Simulation summary

At the r²SCAN+U level, orthorhombic PdCr2O6 (Pnnm, #58) shows an incompressibility of 169 GPa. At the r2SCAN level, orthorhombic HoFeCo (Imma, #74) shows an incompressibility of 111 GPa.